La₂Co₄MgZn in Amm2 | PBEsol | ΔE_f 0.1 eV atom⁻¹
W₂Mo₂Se₃Te₅ in Cm, at 8 GPa | r2SCAN+rVV10 | computed E_g^dir 1.042 eV